DFT results

Q: What does r²SCAN+rVV10 give for SbH3SO4F6 (P-1)?
A: The elastic constant C11 is 33.2 GPa, the elastic constant C12 is 10.0 GPa, the elastic constant C13 is 4.8 GPa, the elastic constant C22 is 32.4 GPa, the elastic constant C23 is 3.9 GPa and the elastic constant C33 is 36.1 GPa.